Computed values

Within r2SCAN+SOC, tetragonal HfSi2Ti2 in P4/mbm is found to have a formation energy from the elements of -0.79 eV per atom.

Within rev-vdW-DF2, monoclinic ordered As2Te1.5S1.5 in Cm is found to have a formation energy from the elements of -0.10 eV per atom.